Compound & Space group & Case & Method & Remark & Calculated E$_{LUMO}$ − E$_{HOMO}$ [eV] \\
\hline
Cu4InGa3O8 & P2/m & Pd substituting for Cu (site 2 of 2), 25% Pd & PBEsol & - & 0.000 \\
SnZrHfSe$_{6}$ & #156 & neutral tin monovacancy, supercell size: 36 atoms & r2SCAN+D3(BJ) & doubtful: the moment doesn't fit the electron count, so bands are partly filled on this k-mesh & 0.000 \\
IrCo3Si4 & R3 & Ge substituting for Si (next to 6 Co, 1 Ir and 6 Si), 12.5% Ge & r2SCAN & - & 0.000 \\
zinc germanium nitride & #160 & oxygen dopant on a nitrogen site (next to 3 Ge and 1 Zn), 1 out of 14 & mBJ & - & 0.000 \\
AlIn$_{2}$Sb$_{2}$As & #156 & - & LDA & - & 0.000 \\
Sn$_{5}$SiGe$_{6}$ & #156 & - & optB86b-vdW & - & 0.000 \\
HgZn$_{2}$SeTe$_{2}$ & #156 & gallium dopant on a zinc site (next to 3 Se and 1 Te), 1 out of 8 & PBE0 & doubtful: the step to a band edge, which was taken from another method's bands, may not hold here & 0.000 \\
Si$_{4}$CGe$_{3}$ & #6 & boron dopant on a carbon site (site 2 of 2), 1 out of 4 & PBE & - & 0.000 \\
SnGe$_{4}$Si$_{7}$ & #1 & neutral silicon monovacancy (site 6 of 7), supercell size: 24 atoms & PBE & - & 0.000 \\
GaIn$_{2}$Sb$_{3}$ & #156 & silicon dopant on an indium site (site 2 of 4), with 25% silicon & PBE & - & 0.000 \\
GaIn$_{5}$PAs$_{5}$ & #156 & neutral arsenic monovacancy (site 5 of 5), supercell size: 36 atoms & r2SCAN & doubtful: the moment doesn't fit the electron count, so bands are partly filled on this k-mesh & 0.000 \\
Sn$_{2}$TiSSe$_{5}$ & #156 & chlorine dopant on a selenium site (site 5 of 5), 1 out of 20 & PBE+D3(BJ) & - & 0.000 \\
Ga$_{4}$Te$_{2}$SeS & #156 & mercury dopant on a gallium site (site 3 of 4), with 25% mercury & optB88-vdW & - & 0.000 \\
Bi$_{2}$ScLiO$_{7}$ & #5 & - & PBEsol0 & - & 2.603 \\
Si2GeSn & Pm & Pb substituting for Sn (next to 1 Ge and 3 Si), under +1.5% of biaxial strain in the (010) plane ({11-20} on the underlying hexagonal axes), 1 in 8 & LDA & - & 0.000 \\
Ge$_{3}$Si$_{5}$ & #6 & neutral germanium monovacancy (site 1 of 3), supercell size: 32 atoms & PBEsol & doubtful: a label or description may not fit the structure that was computed & 0.000 \\
Sn2SeTe & R-3m & I substituting for Te, 25% I & LDA & - & 0.000 \\
zirconium silicon telluride & #129 & - & PBE+D3(BJ) & - & 0.022 \\
SnGe$_{2}$Si$_{7}$ & #8 & neutral germanium monovacancy (next to 4 Si), supercell size: 30 atoms & PBEsol & - & 0.000 \\
Ga$_{4}$P$_{3}$N & #8 & - & r2SCAN & - & 0.000 \\
ZrGeO4 & I41/a & neutral Ge vacancy, 24-atom cell & HSE06@PBE & - & 2.008 \\
chalcopyrite CuGaSe2 & I-42d & - & PBEsol & - & 0.096 \\
CuAu-I ordered InGaAs2 & P-4m2 & Pb substituting for Ga, 1 in 8 & LDA & - & 0.000 \\
PtSnS$_{2}$Se$_{2}$ & #156 & - & BLYP & - & 0.120 \\